Compound; Symmetry; Functional; Remark; Energy of mixing from BeAt2 and ZnAt2 in the Ibam structure [meV/atom]
At4 Be1 Zn1; No. 5; optB86b-vdW; doubtful: it includes the strain energy of another functional's geometry; 7.321